Calculated properties

With DFT (r2SCAN), we obtain for substitutional N on the O site in amorphous In-Zn-O (In:Zn = 2:1) (at an O site originally bonded to Zn at 1.87 Å, In at 2.04 Å, Zn at 2.05 Å) (remark: a learned potential made the glass; not checked against measurements, and a related check on crystals missed; one site in one model; in a larger cell the conduction band may take its electrons) a (1+/1−) thermodynamic transition level above the valence band edge of 0.73 eV.
Calculations on polar Pca2₁ ZrO2 containing Yb on 6.25% of cation sites together with compensating O-site vacancies on 1.56% of O sites (zero stress, one Zr30Yb2O63 SQS supercell, best unconstrained minimum-energy path found for switching 32 f.u.) with DFT-PBEsol (remark: not checked against measurements) yield a polarisation switching barrier of 26.4 meV per formula unit.